Calculated properties

| Compound | Space group | System | Functional | DOS within ~0.4 eV of EF [states/eV per atom] |
|---|---|---|---|---|
| NbSnS4 | P-3m1 | - | r2SCAN | 0.313 |
| TaMo5 | Cmmm | substitutional Pb impurity at the Mo site (next to 4 Mo and 4 Ta), 20% Pb substitution | PBEsol | 0.862 |
| W2CTa | R-3m | Al substituting for Ta, 1 in 7 | r2SCAN | 0.453 |
| Hf2ZrCN2 | P3m1 | substitutional Bi impurity at the Hf site (next to 3 C and 3 N), 1/8 substitution | PBEsol | 0.253 |